crystal, symmetry, theory, compression modulus [GPa], experiment
Ti3CSb, Imma, r2SCAN meta-GGA, 159, -
RbSrI3, "Cmcm, No. 63", r2SCAN+rVV10, 16, -
ScTiVO4, "P4122, No. 91", r2SCAN+U, 177, -
Co21In2B6, Fm-3m, r2SCAN meta-GGA, 202, -
Bi2O2(SO4), "C2/c, No. 15", r2SCAN+rVV10, 110, -
rock-salt LuBi, "Fm-3m, No. 225", r2SCAN meta-GGA, 61, -
LiAgO2, "P21/c, No. 14", r2SCAN meta-GGA, 75, -
GdCuO2, "R-3m, No. 166", r2SCAN+U, 121, -
MnCoAl2, "P4/mmm, No. 123", r2SCAN meta-GGA, 119, -
zinc-blende ZnS, "F-43m, No. 216", r2SCAN+rVV10, 81, "bulk modulus = 77.1 GPa (sphalerite, 298 K, adiabatic, from single-crystal constants)"
ordered GaSe0.5S0.5, "P-3m1, No. 164", r2SCAN+rVV10, 34, -
fresnoite-type Rb2V3O8, -, r2SCAN+U, 42, -
NaP4N7, "C2/c, No. 15", r2SCAN meta-GGA, 116, -
brucite-type Fe(OH)2, -, r2SCAN+U+rVV10, 64, -
BeSnP2, "I-42d, No. 122", r2SCAN meta-GGA, 79, -
Ca3BN3, P4/mmm, r2SCAN+rVV10, 90, -